α-Al2O3 (R-3c, no. 167), Ca-on-Al substitution paired with a C-on-Al substitution, q = 0 by r²SCAN => Bader charge of O (one atom 0.9 Å from the defect's centre) -1.34 e, Bader charge of O (one atom 1.9 Å from the defect's centre) -1.37 e, Bader charge of O (one atom 2.2 Å from the defect's centre) -1.64 e, Bader charge of O (one atom 2.4 Å from the defect's centre) -1.62 e, Bader charge of O (one atom 2.7 Å from the defect's centre, the lower in value of 2 sorts there) -1.65 e, Bader charge of O (one atom 2.7 Å from the defect's centre, the higher in value of 2 sorts there) -1.42 e
ordered Hf0.5Zr0.5O2 (Pc, no. 7), Sr-on-Hf substitution paired with a C-on-O substitution, 0 charge state, polar o-phase, Hf and Zr ordered on alternate (001) planes, O site with O–Zr = 2.04–2.16 Å (×2) and O–Hf = 2.13 Å (×1) by r²SCAN => Bader charge of O (one atom 2.3 Å from the defect's centre) -1.22 e, Bader charge of Zr (one atom 2.4 Å from the defect's centre) 2.44 e, Bader charge of Zr (one atom 2.5 Å from the defect's centre) 2.55 e, Bader charge of O (one atom 2.5 Å from the defect's centre) -1.33 e, Bader charge of O (one atom 2.6 Å from the defect's centre) -1.36 e, Bader charge of O (one atom 2.7 Å from the defect's centre) -1.31 e
hydroxylated hexagonal La2O3(0001), with 10.0 OH per nm², surface O atom (bonded to H and 3 La; 0.3 Å below the adsorbate-free surface's top heavy atom) beside the adsorbed product of the step O-H* + TaCl5 → O-TaCl4* + HCl, coverage 0.83 per nm² by r2SCAN on r2SCAN+rVV10 geometries (remark: one of several forms of this termination; the surface is metastable, as it has a lower form; the product may have lower forms) => Bader charge of O (ground state) -1.36 e
monoclinic HfO2 (P2_1/c, no. 14), La-on-Hf substitution paired with a F-on-O substitution, charge -2, on the O site with 3 Hf at 2.04 to 2.14 Å, atom: O with 2 Hf at 1.98 to 2.07 Å and 1 La at 2.23 Å, 2.2 Å from the defect by r²SCAN => Bader charge of O (ground state) -1.29 e, change in the Bader charge of O (from the perfect crystal) 0.00 e
OH-terminated amorphous SiO2 (4.1 OH nm⁻²), surface O atom (bonded to Si, and to Zn of the adsorbate; 0.4 Å below the adsorbate-free surface's top heavy atom; one of 2 alike) beside the adsorbed product of the step O-H* + O-Zn(OH)* → (O)2Zn* + H2O (earlier: ZnMe2 binds at O-H and loses Me as CH4, then H2O replaces the grafted group's Me with OH, releasing CH4), adsorbed at an areal density of 0.69/nm² by r2SCAN on r2SCAN+rVV10 geometries (remark: one small patch, and a learned potential made the glass; the surface is metastable, as it has a lower form; the product may have lower forms) => Bader charge of O (ground state) -1.42 e, Bader charge of O (with the core hole, counting its charge) -0.80 e
monoclinic ZrO2 (P21/c), Ca on Zr's site next to a vacancy of O, charge -2, on the O site with 3 Zr at 2.05 to 2.16 Å, atom: O with 2 Zr at 1.96 to 2.07 Å and 1 Ca at 2.20 Å, 2.2 Å from the defect by r²SCAN (remark: the vacancy's electrons may be shared out unevenly) => Bader charge of O (ground state) -1.30 e, change in the Bader charge of O (from the perfect crystal) 0.00 e
beta-Ga2O3 (010) (clean surface), O atom (bonded to C, and to Ga of the surface; O-C 1.17 Å, O-surface Ga 2.17 Å) of intact adsorbed Mo(CO)6, adsorbed at an areal density of 0.73/nm² by r2SCAN on r2SCAN+rVV10 geometries (remark: the surface is metastable, as it has a lower form) => Bader charge of O (ground state) -1.19 e, Bader charge of O (with the core hole, counting its charge) -0.73 e, adsorbate's gain of Bader electrons with the core hole (which overstates the charge transfer) 0.25
hydroxylated wurtzite ZnO(10-10) with 3.0 terminal OH, 3.0 bridging OH and 3.0 H2O per nm², surface O atom (bonded to H and 3 Zn; donating an H bond to O; 1.6 Å below the adsorbate-free surface's top heavy atom) beside reacted EtSH (split into C2H5S (on Zn) and H2O (with OH from the slab, with no bond to the surface)), adsorbed at an areal density of 0.75/nm² by r2SCAN on r2SCAN+rVV10 geometries (remark: other products may be lower) => Bader charge of O (ground state) -1.33 e, Bader charge of O (with the core hole, counting its charge) -0.84 e
cubic Y2O3 (Ia-3, no. 206), Zr-on-Y substitution paired with a F-on-O substitution, charge state 0, at the Y site coordinated by 6 O at 2.25–2.33 Å by r²SCAN => Bader charge of O (one atom 4.7 Å from the defect's centre) -1.46 e, Bader charge of O (one atom 4.9 Å from the defect's centre) -1.46 e, Bader charge of Y (one atom 4.9 Å from the defect's centre) 2.11 e, Bader charge of O (one atom 5.5 Å from the defect's centre) -1.46 e